Calculated properties

At the PBEsol+DMFT at 600 K with a fixed double counting, paramagnetic level, In2 N2 Nb1 Ti3 [P3m1] shows an E_g (DMFT, paramagnetic) of 0.0 eV, a m*/m_band (DMFT) of 1.19, an electronic specific heat coefficient γ per formula unit from dynamical mean-field theory of 15.6 mJ/(mol K²), a maximum root-mean-square z component of the instantaneous local moment in DMFT of 1.70 Bohr magnetons and a largest long-lived local moment along one axis in paramagnetic DMFT of 0.15 Bohr magnetons.

According to r²SCAN+DMFT at 600 K with a fixed double counting, paramagnetic, calcium ferrite-type NaTi2O4 has an E_g (DMFT, paramagnetic) of 0.0 eV, an instantaneous local moment (DFT+DMFT) of 1.261 Bohr magnetons and a DMFT local moment m_loc on long timescales of 0.30 Bohr magnetons.

According to PBEsol+DMFT at 600 K with a fixed double counting, paramagnetic, Al16 Hf6 Rh7 [Fm-3m] has an E_g (DMFT, paramagnetic) of 0.0 eV, a m*/m_band (DMFT) of 1.02, an electronic specific heat coefficient γ per formula unit from dynamical mean-field theory of 44.5 mJ/(mol K²), a maximum root-mean-square z component of the instantaneous local moment in DMFT of 1.13 Bohr magnetons and a largest long-lived local moment along one axis in paramagnetic DMFT of 0.00 Bohr magnetons.

According to r²SCAN+DMFT at 600 K with a fixed double counting, paramagnetic, MnIr3 [Pm-3m] has an E_g (DMFT, paramagnetic) of 0.0 eV, a maximum root-mean-square z component of the instantaneous local moment in DMFT of 2.56 Bohr magnetons and a largest long-lived local moment along one axis in paramagnetic DMFT of 1.60 Bohr magnetons.